First-principles data

Compound & Method & Nearest-neighbour C–H distance [Å] & Maximum C-H bond length [Å] & Minimum C–C bond length [Å] & Longest bonded C-C distance [Å] & Nearest-neighbour C–N distance [Å] & Maximum C-N bond length [Å] \\
\hline
gaseous CH3C(CH3)NCHCH2 & PBE0-D3(BJ) & 1.080 & 1.09 & 1.330 & 1.51 & 1.280 & 1.39 \\